Calculated properties

We ran r2SCAN on barium-doped Hf0.5Zr0.5O2, monoclinic P21/c polymorph, 3.12% cation-site substitution, 1.56% of O sites vacant as compensation (polar-phase (111) in-plane lattice, ε_∥ = -1%, this phase in its lowest-energy epitaxial orientation, single quasirandom Zr16Hf15BaO63 supercell) (remark: not checked against measurements; the monoclinic phase is strongly distorted) and found that its energy above the polar Pca2_1 film is 23.1 meV per formula unit.

When ZrO2 in the tetragonal P42/nmc phase with 6.25% lanthanum and 3.12% tungsten substitution on the cation sublattice (σ = 0, single SQS configuration, Zr29La2WO64) is calculated with HSE06 on r2SCAN+rVV10 geometries (remark: the same calculation in r2SCAN+rVV10 missed its lab check), the relative energy with respect to the ferroelectric Pca2_1 phase is -5.0 meV per formula unit.

When gaseous MoF5(NiPr2) (name: (diisopropylamido)pentafluoromolybdenum) is calculated with binary-encounter-Bethe (BEB) theory on G0W0 levels//ωB97X-D3(BJ) (remark: not checked against measurements), the ⟨σ_ion v⟩ for Maxwellian electrons at kT_e = 2 eV is 2.3e-16 m³/s, the ⟨σ_ion v⟩ for Maxwellian electrons at kT_e = 3 eV is 2.7e-15 m³/s, the ⟨σ_ion v⟩ for Maxwellian electrons at kT_e = 5 eV is 2.4e-14 m³/s and the ⟨σ_ion v⟩ for Maxwellian electrons at kT_e = 10 eV is 1.5e-13 m³/s.

We ran harmonic transition-state theory on rev-vdW-DF2 on Si2H6* → 2 SiH3* on Cl-precovered Rh(211) (5.6 Cl/nm²) (slab area 1.07 × 10⁻¹⁴ cm² per cell) (remark: this method missed its lab check on clean surfaces' barriers; an adsorbed state may be short-lived; only a state on top of the layer, and a chemisorbed one may have been missed; it may split as it lands; the path may rise further; only an estimate, as no saddle converged) and found that its log10(k_f/s⁻¹) at 200 °C is 11.6, its log10(k_f/s⁻¹) at 300 °C is 11.4 and its log10(k_f/s⁻¹) at 400 °C is 11.3.

We ran rev-vdW-DF2 on adsorbed SiH3CH3 → adsorbed SiH2CH3 + adsorbed H on Co/Si-terminated CoSi(100) bearing 2.6 acac ligands per nm² (1.56 nm² cell, acac: acetylacetonate) (remark: not checked against measurements) and found that its ΔE_rxn (species adsorbed separately) is 0.15 eV.

We ran LDA on Ca-doped wurtzite ZnS with Ca on 33.3% of cation sites (σ = 0, single SQS configuration, Zn32Ca16S48) (remark: not checked against measurements) and found that its thickness-extensional coupling factor squared, k_t² is 11.6 %.

We ran LC-ωPBE-D3(BJ)/SMD//B3LYP-D4 on Si–O bond cleavage in SiF3-OSn(OH)3 (tin silicate cluster model) by HF2⁻ in aqueous solution (3 added explicit waters, c(etchant) = 1 mol/L, along the associative path) (remark: this method missed its lab check; the change with temperature is unreliable; another path, with a much lower barrier, may be taken instead; the metal has fewer neighbors than in many solids, so may react far more easily than its film; the metal may hold too few waters; forms with a further bridge, which can be much lower, were left out) and found that its log₁₀(k_TST/s⁻¹) per bond (80 °C, [etchant] = 1 M) is 8.3.

When gaseous CuOI is calculated with ωB97M-V//ωB97X-D3(BJ), the ground-state spin multiplicity is 3.

We ran r2SCAN on Zn at the Σ5 (310)[001] symmetric tilt grain boundary of Ir (fcc) (Ir-site substitution, solute areal density 1.07 nm⁻²) and found that its nearest-neighbor Zn-Ir distance (shortest) is 2.73 Å, its Bader charge of the Zn solute is 0.69 e and its solute-induced expansion normal to the boundary (relative to the clean boundary) is 0.00 Å.

We ran r2SCAN on interstitial helium (He_i) diffusion in cubic yttrium oxide (path: the lowest for long-range travel, charge 0) (remark: not checked against measurements) and found that its migration energy barrier is 0.85 eV, its activation volume for migration (positive when the barrier increases with pressure) is 2.1 Å3, its strain derivative of the migration barrier for biaxial strain in the (001) plane (tensile positive), minimum over orientations is -29 meV/%, its biaxial strain sensitivity of the activation energy for migration, (001) plane, tension positive, signed maximum over orientations is -4 meV/%, its lowest (signed) strain coefficient of the migration energy among orientations, under uniaxial tension along [110] is -32 meV/% and its maximum strain derivative of the migration barrier over orientations, uniaxial stress along [110] (tensile strain positive) is 8 meV/%.

When the band of the O-H stretch of weakly hydrogen-bonded OH bonded to Si (mixed with the O-H stretch of weakly hydrogen-bonded OH bonded to Hf and Si; one mode per cell) at the reacting site after the step O-HfBr3* + H → O-HfBr2* + HBr (earlier: HfBr4 binds at O-H and loses Br as HBr) on alpha-cristobalite SiO2 (101) surface carrying 4.9 × 10¹⁴ single silanols/cm² (computational cell 1.6 nm² in area) is calculated with r2SCAN+rVV10 (remark: the product may have lower forms), the average length of the bonds undergoing the stretching vibration is 0.973 Å, the Cartesian IFC between the bonded atoms in the bond direction is 43.8 eV/Å², the share of the assigned vibration in the band is 54 % and the d_HB(H···Br) is 2.42 Å.

When Ni_2 on clean RuO2(110) (before reaction with the surface) is calculated with RPBE (remark: the same calculation in r2SCAN+rVV10 missed its lab check; rests on an intact structure that is metastable against reacting with the surface; the slab's magnetism may be an artefact), the heaped or upright minus flat-lying energy difference is 1.23 eV.